First-principles data

Q: What does r²SCAN+rVV10 give for a surface O atom (bonded to H and Ta, and to Hf of the adsorbate; 0.9 Å below the adsorbate-free surface's top heavy atom; one of 2 alike) beside the adsorbed product of the step O-HfCl3* + H2O → O-HfCl2(OH)* + HCl (earlier: HfCl4 binds at O-H and loses Cl as HCl) on a-Ta<sub>2</sub>O<sub>5</sub> (4.7 OH/nm²) (surface coverage 0.79 nm⁻²) (remark: one small patch, and a learned potential made the glass; the surface is metastable, as it has a lower form; the product may have lower forms)?
A: The O–H bond length is 0.97 Å, the O–Ta bond length is 2.09 Å and the d(O–Hf_ads) is 2.16 Å.

Task: estimate the r²SCAN+rVV10 result for an O atom (in CH4GaO; bonded to H and Ga; accepting an H bond from O) of the adsorbed product of the step O-GaMe2* + H2O → O-GaMe(OH)* + CH4 (earlier: GaMe3 binds at O-H and loses Me as CH4) on (101) face of alpha-cristobalite SiO<sub>2</sub> carrying 4.9 hydroxyls per square nanometre as single silanols (surface coverage 0.61 nm⁻²) (remark: the product may have lower forms).
Answer: O–H bond length 0.96 Å, O–Ga bond length 1.82 Å, H···A hydrogen-bond length (accepted from O) 1.63 Å and vertical distance above the highest heavy atom of the adsorbate-free surface 1.3 Å

Task: estimate the r²SCAN+rVV10 result for a surface O atom (bonded to H and 2 Hf, and to Si of the adsorbate; 1.8 Å below the adsorbate-free surface's top heavy atom) beside intact adsorbed Si(OEt)4 on a-HfO<sub>2</sub> (6.7 OH/nm²) (surface coverage 0.84 nm⁻²) (remark: one small patch, and a learned potential made the glass; a bond of the surface opens).
Answer: O–H bond length 0.97 Å, minimum O–Hf bond length 2.21 Å, longest O–Hf bond length 2.58 Å and d(O–Si_ads) 1.88 Å

Task: estimate the r²SCAN+rVV10 result for a surface O atom (bonded to H and Al, and to Nb of the adsorbate; 0.5 Å below the adsorbate-free surface's top heavy atom) beside intact adsorbed NbCl5 on a-Al<sub>2</sub>O<sub>3</sub> (7.2 OH/nm²) (surface coverage 0.90 nm⁻²) (remark: one small patch, and a learned potential made the glass; the surface is metastable, as it has a lower form).
Answer: O–H bond length 0.96 Å, O–Al bond length 1.91 Å and d(O–Nb_ads) 2.12 Å

Task: estimate the r²SCAN+rVV10 result for an O atom (bonded to H and O, and to Rh of the surface) of intact adsorbed H2O2 on pristine rhodium (111) substrate (surface coverage 1.01 nm⁻²) (remark: at best metastable, as a reacted form is lower).
Answer: O–H bond length 0.97 Å, O–O bond length 1.46 Å, d(O–Rh_surf) 2.19 Å and vertical distance above the highest heavy atom of the adsorbate-free surface 2.3 Å

Q: What does r²SCAN+rVV10 give for an O atom (in a molecule with no bond to the surface; bonded to H and C; donating an H bond to O) of intact adsorbed HCOOH on OH/H-terminated Si(100)-(2×1) (one of each per dimer, all OH on the same side of the dimer row) (surface coverage 0.85 nm⁻²) (remark: at best metastable, as a reacted form is lower)?
A: The O–H bond length is 1.00 Å, the O–C bond length is 1.31 Å, the H···acceptor distance of the hydrogen bond donated to O is 1.63 Å and the vertical distance above the highest heavy atom of the adsorbate-free surface is 1.6 Å.

Task: estimate the r²SCAN+rVV10 result for an O atom (bonded to H and C; donating an H bond to O) of intact adsorbed acetic acid on Mo(110), with half a layer of O in threefold hollows (2×1) (coverage 0.89 per nm²).
Answer: O–H bond length 1.04 Å, O–C bond length 1.29 Å, H···acceptor distance of the hydrogen bond donated to O 1.51 Å and vertical distance above the highest heavy atom of the adsorbate-free surface 2.3 Å

Task: estimate the r²SCAN+rVV10 result for a surface O atom (bonded to H and 2 Zn; donating an H bond to O; 0.2 Å above the adsorbate-free surface's top heavy atom) beside reacted EtOH (split into C2H5O (on Zn) and H (on O)) on hydroxylated wz-ZnO(0001) (5.6 μ-OH nm⁻²) (surface coverage 0.92 nm⁻²) (remark: the slab has an unscreened polarization field; other products may be lower).
Answer: O–H bond length 0.97 Å, minimum O–Zn bond length 1.98 Å, longest O–Zn bond length 2.06 Å and H···acceptor distance of the hydrogen bond donated to O 1.89 Å

Q: What does r²SCAN+rVV10 give for an O atom (bonded to H and C) of intact adsorbed acetic acid on bare MgO (100) substrate (surface coverage 0.71 nm⁻²) (remark: at best metastable, as a reacted form is lower)?
A: The O–H bond length is 0.97 Å, the O–C bond length is 1.34 Å and the vertical distance above the highest heavy atom of the adsorbate-free surface is 4.4 Å.

Task: estimate the r²SCAN+rVV10 result for a surface O atom (bonded to H and 2 Zn; accepting an H bond from O, donating an H bond to S; 0.7 Å below the adsorbate-free surface's top heavy atom) beside reacted H2S (split into SH (on Zn) and H (on O)) on amorphous InGaZnO4 with 6.9 OH per nm² (coverage 0.86 per nm²) (remark: one small patch, and a learned potential made the glass; the surface is metastable, as it has a lower form; other products may be lower).
Answer: O–H bond length 0.98 Å, minimum O–Zn bond length 1.98 Å, longest O–Zn bond length 2.00 Å, H···acceptor distance of the hydrogen bond donated to S 2.19 Å and H···A hydrogen-bond length (accepted from O) 1.56 Å

Task: estimate the r²SCAN+rVV10 result for a surface O atom (bonded to H and 3 Y; 0.1 Å below the surface's top heavy atom; one of 3 alike) of hydroxylated bixbyite Y2O3(111), with 3.1 bridging OH per nm².
Answer: O–H bond length 0.96 Å, minimum O–Y bond length 2.40 Å and longest O–Y bond length 2.47 Å

Q: What does r²SCAN+rVV10 give for an O atom (bonded to H and C, and to W of the surface; donating an H bond to O) of intact adsorbed acetylacetone (enol) on pristine tungsten (110) substrate (surface coverage 0.88 nm⁻²)?
A: The O–H bond length is 1.00 Å, the O–C bond length is 1.46 Å, the d(O–W_surf) is 2.19 Å, the H···acceptor distance of the hydrogen bond donated to O is 1.65 Å and the vertical distance above the highest heavy atom of the adsorbate-free surface is 2.2 Å.

Q: What does r²SCAN+rVV10 give for an O atom (bonded to H and C, and to Ti of the surface; donating an H bond to N) of intact adsorbed EtOH on bare TiN (100) substrate (surface coverage 0.86 nm⁻²)?
A: The O–H bond length is 0.97 Å, the O–C bond length is 1.44 Å, the d(O–Ti_surf) is 2.29 Å, the H···acceptor distance of the hydrogen bond donated to N is 2.18 Å and the vertical distance above the highest heavy atom of the adsorbate-free surface is 2.2 Å.